Task: estimate the DFT-PBEsol result for tetragonal TiTa$_2$Re$_2$ (I4/mmm).
Answer: bulk elastic modulus 256 GPa

Q: What does r2SCAN+rVV10 give for 2H-LiNbS$_2$?
A: The bulk elastic modulus is 90 GPa.

Task: estimate the r2SCAN+U+rVV10 result for V2BrClF4 (P2/m).
Answer: bulk elastic modulus 47 GPa

Q: What does r2SCAN+D4 give for rhombohedral AlGeS (R$\bar{3}$m)?
A: The bulk elastic modulus is 40 GPa.

Task: estimate the DFT (r2SCAN) result for orthorhombic RbGeF$_3$ (Pna2$_1$).
Answer: bulk elastic modulus 12 GPa

Q: What does DFT (r2SCAN) give for tetragonal CeC2 (I4/mmm) (no spin)?
A: The bulk elastic modulus is 108 GPa.

Q: What does r2SCAN+rVV10 give for Y3Au3Bi4 (P3m1)?
A: The bulk elastic modulus is 63 GPa.

Q: What does DFT (r2SCAN) give for orthorhombic K$_5$Te (Pmmn)?
A: The bulk elastic modulus is 5 GPa.